Simulation summary

When an O atom (neighbours Zn at 1.85 Å (which has 3 O), In at 2.08 Å (6 O), In at 2.12 Å (5 O); 2.79 Å from the defect) at interstitial H (charge 0; as H on metal; nearest metals Zn at 1.7 Å, Ga at 2.0 Å, Zn at 3.3 Å, Zn at 3.7 Å and In at 3.7 Å) in low-density amorphous structure of InGaZnO4 at 4.75 grams per cubic centimetre is calculated with DFT-r2SCAN (remark: a learned potential made the glass; the structure isn't a minimum in HSE06; this form is never the stable one in HSE06), the l = 0 component of the spin population in the atom's PAW augmentation sphere is 0.003 electrons and the p component of the local spin magnetization in the PAW sphere is 0.103 electrons.